Calculated properties

r²SCAN gives the (112) facet of Ta2Co2GeSi (P-4m2, No. 115) (spin polarization neglected) an IP of 4.50 eV.
r²SCAN gives the yttrium aluminum nitride Y2AlN3 (Pnma, No. 62) an atomic volume of 13.0 A^3/atom.
r²SCAN gives the zinc cobalt selenide Zn3CoSe4 (I-42m, No. 121) a largest local moment of 2.38 Bohr magnetons, a μ0M of 0.00 T and an E(lowest non-FM order) − E(FM) of -16 meV per magnetic atom.
As measured, In2Te (phase not stated) has a formation enthalpy of -19 kcal/mol (298 K). GGA-PBEsol predicts that In2Te (Immm) has an E_form of 0.00 eV/atom.
r²SCAN+rVV10 predicts that the platinum titanium sulfide PtTiS4 (P4_122, No. 91) has a theoretical electronic band gap of 0.80 eV.
r²SCAN gives CoRuOsAu2Al4 (Cmcm, No. 63) a total magnetic moment per atom of 0.00 Bohr magnetons per atom.
r²SCAN+rVV10 gives NbMoTe3I (C2/m, No. 12) a layer exfoliation energy of 20.0 meV Å⁻², a single-layer E_vac − E_VBM (E_vac − EF for a metal) of 4.81 eV, a total magnetic moment per area of an isolated single layer of 0 μB per nm², a theoretical bulk-to-monolayer band-gap widening of 0.00 eV and a vacuum potential step across an isolated monolayer of 0.00 eV.
the study of doping limits (r²SCAN, against HSE06's band edges) gives Ru3SeS5 (Pmn2_1, No. 31) an E_CBM − E_pin for n-type doping of -0.75 eV and a p-type doping limit relative to the valence band maximum of -0.66 eV.
r²SCAN gives the (101) facet of Li4(C2)(CN2) (P4/mmm, No. 123) a surface energy of 0.32 J m⁻².
HSE predicts that bismuth sulfate (R-3, No. 148) has a theoretical Eg (direct) of 5.97 eV and a bandgap calculated with spin–orbit coupling (SOC) of 4.66 eV.
r²SCAN+rVV10 predicts that La3GeTe2 (Fddd, No. 70) has an E_form of -1.66 eV/atom.
r²SCAN gives the nickel gallium silicide Ni2GaSi (P2_1, No. 4) a modulus of rigidity of 70 GPa and a Young's modulus of elasticity of 186 GPa.
r²SCAN gives the iron arsenide FeAs3 (C2/c, No. 15) a largest local moment of 1.04 Bohr magnetons, a μ0M of 0.00 T and an E(lowest non-FM order) − E(FM) of -35 meV per magnetic atom.
r²SCAN+rVV10 gives the indium aluminum arsenide In6AlAs7 (Cm, No. 8) an E_form of -0.39 eV/atom.
r²SCAN gives intermetallic Pt4In (P4/mmm, No. 123) a modulus of rigidity of 63 GPa and a Young's modulus of elasticity of 173 GPa.
r²SCAN predicts that Hf5N6 (C2/m) has an E_form of -1.89 eV/atom.
In the lab, Fe3Co (phase not stated) shows a saturation magnetisation of 2.504 T (298 K). r²SCAN gives D03 Fe3Co (Fm-3m, No. 225) a largest local moment of 2.87 Bohr magnetons, a μ0M of 2.48 T, a modulus of the electron spin polarization P(EF) of 21 % and an E(lowest non-FM order) − E(FM) of 290 meV per magnetic atom.
r²SCAN gives BeSiAs2 (Pmc21) an atomic volume of 18.9 A^3/atom.
HSE predicts that the strontium indium ruthenium oxide Sr2InRuO6 (P2_1/c, No. 14) has a theoretical Eg (direct) of 2.66 eV.
HSE predicts that Li15GdCO7 (Cm) has a theoretical electronic band gap of 2.84 eV.
r²SCAN predicts that Hf3GeN (Cmcm, No. 63) has a D_calc of 12.82 g cm⁻³, a decomposition energy ΔEd (compound minus competing phases) of -19 meV/atom, an atomisation energy per atom of 6.77 eV/atom and a total DOS at the Fermi energy of 0.40 per eV per atom.
r²SCAN gives Sc5SiS4 (I4/m) a modulus of rigidity of 64 GPa and a Young's modulus of elasticity of 157 GPa.
r²SCAN predicts that intermetallic ScW2Mo (P4/nmm, No. 129) has a B0 of 150 GPa.
r²SCAN predicts that the (110) surface of GaSnTaO6 (P42nm) has an IP of 7.35 eV.
r²SCAN predicts that CaBiZnVO6 (P2_1/m, No. 11) has an atomic volume of 14.6 A^3/atom.
GGA-PBEsol gives the (101) surface of BaSrSn (Pnma) a surface energy of 0.56 J m⁻².
r²SCAN gives the sodium copper selenide NaCuSe (P4/nmm, No. 129) a theoretical Eg (direct) of 0.57 eV.
r²SCAN+D4 predicts that niobium trisulfide-I has an atomic volume of 19.4 A^3/atom.
HSE gives sodium triniobate (Pmmn, No. 59) a total magnetic moment per atom of 0.00 Bohr magnetons per atom.
the study of a defect (r²SCAN+rVV10, along one configuration coordinate) predicts that a palladium-on-silver substitution (Pd_{Ag}) in AgCdZnAlS4 (I-4, No. 82) has a room-temperature linewidth of the acceptor emission band of 0.36 eV and a HR factor of the defect of 16.6.
a learned potential, on slabs that it relaxed and DFT didn't gives Zr3SiC2 (P63/mmc) an area-weighted surface energy of the Wulff shape (MLIP-relaxed slabs, no DFT relaxation) of 2.45 J m⁻², a percentage area of the dominant form in the equilibrium habit, from slabs optimised with a machine-learned interatomic potential and not DFT of 47 %, a flatness of the Wulff polyhedron based on surface slabs relaxed only with a machine-learned force field of 1, an elongation of the Wulff polyhedron based on surface slabs relaxed by a machine-learned force field instead of DFT of 1.16 and a sphericity of the equilibrium crystal shape from slabs relaxed with a machine-learning potential rather than DFT of 0.94.
r²SCAN+rVV10 gives GdAgHg7Cd3Te4Se8 (P1, No. 1) (remark: the magnetic order is undecided) a largest local moment of 7.00 Bohr magnetons, a μ0M of 0.11 T and an E(lowest non-FM order) − E(FM) of 0.0 meV per magnetic atom.